Simulation summary

Formula; Symmetry; System; Functional; VBM depth below vacuum [eV]
chalcopyrite BeSiN2; I-42d; (102) surface, ending in BeSiN2 over BeSiN2, from the bulk band edges; DFT-HSE06; 7.69
Cd3BeTe4; P-43m; (110) surface, ending in Te over 2 Cd, from the bulk band edges; r2SCAN+rVV10; 5.48
CuAu-type InGaP₂(001) slab; -; top layer half a layer of Ga, then P, from the bulk band edges; DFT-r2SCAN; 5.14
Ca4 P2 Te1(110) slab; I-42d, No. 122; top layer half a layer of Ca, then P, Ca, Te, Ca, P, 2 Ca and P, from the bulk band edges; r2SCAN+rVV10; 3.23
Al3 La1 O6(110) slab; C2/c, No. 15; top layer 2 O, then Al, from the bulk band edges; DFT-HSE06; 8.30
Ag1 Cd1 Ga1 Te3(010) slab; Cm, No. 8; top layer Ag1 Cd1 Ga1 Te3, then Ag1 Cd1 Ga1 Te3, from the bulk band edges; DFT-HSE06; 5.16
Cd2SnSiP4; I-4; (001) surface, ending in half a plane of P over CdSn, from the bulk band edges; DFT-HSE06; 5.77
calcium manganite(100) slab; Pnma, No. 62; top layer 2 O, then Ca, from the bulk band edges; DFT-HSE06; 7.63
double perovskite La₂ZnIrO₆(010) slab; -; top layer half a layer of O, then half a layer of O, La, O, ZnIr, O, La, 2 O, 2 O and La, from the bulk band edges; DFT-r2SCAN; 4.35
F9 In2 Nb3(110) slab; C2/m, No. 12; top layer InF, then F, from the bulk band edges; DFT-HSE06; 4.61
CaAl2Si2-type BaMg₂As₂(10-10) slab; -; top layer half a layer of Ba, then MgAs, from the bulk band edges; r2SCAN+rVV10; 3.02
La3 O24 Y13(21-1) slab; C2, No. 5; top layer 2 O, then O, from the bulk band edges; DFT-r2SCAN; 5.79